First-principles data

monoclinic hafnia (P2_1/c), W on the Hf site (W(Hf)), charge state +2 | DFT-PBEsol | on-site force constant of W along the softest direction 35.2 eV/Å² | middle eigenvalue of the on-site force-constant matrix of W 36.3 eV/Å² | on-site force constant of W along the stiffest direction 39.0 eV/Å²
carbon (C) (Fd-3m), substitutional W dopant (W(C)), charge state +1, 1 unpaired electron | DFT-r2SCAN (remark: rough, as its electronic state depends on the k-points; the force constants are rough) | on-site force constant of W along the softest direction 44.8 eV/Å² | middle eigenvalue of the on-site force-constant matrix of W 48.6 eV/Å² | on-site force constant of W along the stiffest direction 56.4 eV/Å²
ZB gallium(III) arsenide, W interstitial (W(i)), neutral charge state | DFT-PBEsol (remark: from a small supercell, whose images affect the defect strongly; the force constants are rough) | isotropic on-site force constant of W 10.5 eV/Å²
indium gallium zinc oxide (ZnInGaO4) (R3m), W on the In site (W(In)), ordered structure, +3 charge state | DFT-HSE06 (remark: its small supercell probably lowers the symmetry) | on-site force constant of W along the softest direction 24.7 eV/Å² | middle eigenvalue of the on-site force-constant matrix of W 36.2 eV/Å² | on-site force constant of W along the stiffest direction 36.7 eV/Å²
c-boron nitride, W on the B site (W(B)), net charge: +1, number of unpaired electrons: 2 | DFT-HSE06 (remark: from a small supercell, whose images affect the defect strongly) | isotropic on-site force constant of W 43.9 eV/Å²
diamond cubic Si (Fd-3m), W on Si's site, neutral, 2 unpaired electrons | DFT-HSE06 (remark: from a small supercell, whose images affect the defect strongly) | isotropic on-site force constant of W 16.4 eV/Å²